When the band of the Ge-H stretch of GeH2 bonded to Ge and Si (2 modes per cell) at the reacting site after the step Ge2H6(g) → Ge2H5* + H* (at two bonded surface atoms (bare Si and bare Si)) on otherwise H-covered Si(110) (1.3 nm² cell) is calculated with rev-vdW-DF2 (remark: not checked against measurements; the product may have lower forms), the per-cell infrared absorption intensity for light polarized normal to the surface is 2.5 km/mol.
When an O atom (bonded to 1 In, 1 Ga and 1 Zn; 2.75 Å from the defect) at an O vacancy with one H 3.5 Å away (charge -1; as H on metal; the missing O was bonded to 3 In and 1 Zn; the metals nearest to the vacant site are In at 1.9 Å, In at 2.2 Å, In at 2.2 Å, In at 2.4 Å and Zn at 2.9 Å) in amorphous oxide with a metal composition of In:Ga:Zn = 4:2:3 is calculated with HSE06 on r²SCAN geometries (remark: such values missed their lab check; a learned potential made the glass; it may ionize in a larger cell; metals trap two of the electrons, and in HSE06 such forms are almost never as stable as charge +1), the ¹⁷O C_Q is 5.06 MHz.
We ran DD-PBE0 on r²SCAN geometries on Rh_i in amorphous CaMgSi₂O₆ (charge +1, mean over cells) (remark: not checked against measurements; a learned potential made the glass; a lower path may be missing) and found that its migration energy barrier to a distance of 10 Å, referenced to the lowest site is 2.08 eV.
When the aqueous conversion of [Te(C6H4O2)(OH)2] (seesaw, singlet, ligand bound by 2 phenolic O) to [Te(C6H4O2)(OH)2(H2O)] (square pyramidal, singlet, ligand bound by 2 phenolic O) (balanced by liquid water; ligand, in any protonation state: catecholate) is calculated with ωB97M-V/SMD//B3LYP-D4 with no outer waters (remark: not checked against measurements), the change in standard Gibbs free energy at 25 °C is 8.4 kJ/mol.
We ran ωB97M-V//r²SCAN+rVV10 on the reaction O-H* + InMe3 → O-InMe2* + CH4 (first ligand exchange) on hydroxylated bixbyite Y₂O₃(111) (3.1 bridging OH nm⁻²) (1.94 nm² cell) (remark: not checked against measurements) and found that its binding energy before reaction (negative if bound) is -1.96 eV, its net reaction energy including product desorption, from separated reactants to separated products is -1.62 eV, its energy of reaction from isolated reactants to adsorbed products, before any product desorbs is -1.83 eV and its energy required to desorb the gaseous product is 0.21 eV.
We ran BEEF-vdW on rev-vdW-DF2 geometries on an ordered monolayer of the phosphonic acid C12H24F3O3P (R-PO(OH)2 → RPO3H* + ½ H2, R = 12,12,12-trifluorododecyl) on (111) face of bare aluminum (3.63 molecules per nm², 1 per cell) (remark: this kind of calculation missed its lab check; such changes were mostly too negative; a thicker slab binds a little more weakly) and found that its change in work function after coating (Δφ) is -0.79 eV.
When an unsaturated Si bond (backing atoms Ge, Ge, O) in the vicinity of the boundary between HfO₂/SiO₂ and Si₀.₇₅Ge₀.₂₅(001) constrained to the Si in-plane lattice parameter (0.4 Å into the Si0.75Ge0.25 from interface 4, the lower (001) face of Si0.75Ge0.25 against SiO2, total charge 0, reaction: Si• + HF → Si-F + H) is calculated with RPBE (remark: one path at one site in one model; the released atom ends up bonded, not free; an end point may not be fully relaxed; more than one step, with one saddle converged; the path dips below its start; not checked against measurements), the energy barrier from the initial state to the transition state is 1.18 eV.
We ran LAK on r²SCAN geometries on an In atom (bonded to 6 O; 3.43 Å from the defect) at interstitial H (charge +1; as a hydroxyl; nearest metals Ga at 2.4 Å, In at 2.6 Å, In at 2.7 Å, In at 2.8 Å and In at 3.1 Å) in amorphous indium gallium oxide with an atomic In:Ga ratio of 3:1 (remark: such values missed their lab check, which had only other elements; a learned potential made the glass) and found that its C_Q (e²qQ/h) of ¹¹⁵In is 162 MHz.
We ran r²SCAN+rVV10 on a regular Hf-O bond near the interface of amorphous HfO2 on amorphous SiO2 (model 2) (0.9 Å into the amorphous HfO2 from interface 1, total charge 0, reaction: among the atoms of Hf-O + H2, a step that breaks Hf-O and H-H and forms Hf-O, Hf-H, Hf-O and O-H) (remark: one path at one site in one model; a more direct path may be much lower; may include a change elsewhere in the stack; not checked against measurements) and found that its energy barrier from the initial state to the transition state is 0.60 eV.
When a Ga atom (bonded to 5 O at 1.87 to 2.05 Å) in amorphous oxide with a metal composition of In:Ga:Zn = 3:1:1 (defect-free, quenched sample 7) is calculated with HSE06 on r²SCAN geometries (remark: such values missed their lab check; a learned potential made the glass), the C_Q(⁷¹Ga) is 15.5 MHz.
When gaseous VO2Br (name: bromodioxovanadium) is calculated with G0W0@ωB97X-D3(BJ)//ωB97X-D3(BJ) (remark: not checked against measurements), the binding energy of the occupied level numbered 1 from the HOMO, degenerate sets counted once is 11.2 eV, the binding energy of the occupied level numbered 2 from the HOMO, degenerate sets counted once is 11.4 eV, the binding energy of the occupied level numbered 3 from the HOMO, degenerate sets counted once is 12.0 eV, the binding energy of the occupied level numbered 4 from the HOMO, degenerate sets counted once is 12.3 eV, the binding energy of the occupied level numbered 5 from the HOMO, degenerate sets counted once is 13.4 eV and the binding energy of the occupied level numbered 6 from the HOMO, degenerate sets counted once is 13.7 eV.
When cobalt on the silicon site (CoSi) in 3C-silicon carbide in F-43m, No. 216 (3C polytype, charge -2, spin 3/2, about Td symmetry, nucleus: Si with 4 C at 1.82 to 1.90 Å, 3.07 Å from the atom with the most spin, mean of 12 alike) is calculated with r²SCAN on HSE06 geometries (remark: the isotropic part lacks core polarization), the ²⁹Si isotropic hyperfine coupling constant is -1.79 MHz and the axial component b of the ²⁹Si hyperfine tensor (A∥ = a + 2b) is -0.22 MHz.